At the r²SCAN + a Boltzmann size-effect model level, monoclinic CoGe (single-crystalline, (001) top surface, I ∥ [010], specularity parameter p = 0 at all surfaces) (remark: not checked against measurements; its bulk resistivity comes from a calculation that missed its lab check) shows a thin-film resistivity at 295 K and 5 nm thickness of 8.49 micro-ohm cm, a thin-film resistivity at 295 K and 10 nm thickness of 7.29 micro-ohm cm and a thin-film resistivity at 295 K and 20 nm thickness of 6.70 micro-ohm cm. At the PBEsol + a Boltzmann size-effect model level, Lu2Ni2In [Cmmm] (averaged over orientations, single crystal with fully diffuse surfaces, with the a axis shorter than b) (remark: not checked against measurements; its bulk resistivity comes from a calculation that missed its lab check) shows a thin-film resistivity at 295 K and 5 nm thickness of 36.1 micro-ohm cm, a thin-film resistivity at 295 K and 10 nm thickness of 27.3 micro-ohm cm, a thin-film resistivity at 295 K and 20 nm thickness of 22.6 micro-ohm cm and a thin-film resistivity at 295 K and 50 nm thickness of 20.0 micro-ohm cm. At the r²SCAN + a Boltzmann size-effect model level, CaAg2 [Imma] ((110) top surface, current in that plane and perpendicular to [1-11], single crystal with fully diffuse surfaces) (remark: not checked against measurements; its bulk resistivity comes from a calculation that missed its lab check) shows a thin-film resistivity at 295 K and 5 nm thickness of 26.3 micro-ohm cm, a thin-film resistivity at 295 K and 10 nm thickness of 17.8 micro-ohm cm and a thin-film resistivity at 295 K and 20 nm thickness of 13.1 micro-ohm cm. At the r²SCAN + a Boltzmann size-effect model level, CoSi$_2$Y [Cmcm] ((010) surface orientation, in-plane transport direction orthogonal to [001], no grain boundaries, purely diffuse surface scattering) (remark: not checked against measurements; its bulk resistivity comes from a calculation that missed its lab check) shows a thin-film resistivity at 295 K and 5 nm thickness of 25.7 micro-ohm cm, a thin-film resistivity at 295 K and 10 nm thickness of 22.7 micro-ohm cm and a thin-film resistivity at 295 K and 20 nm thickness of 21.4 micro-ohm cm.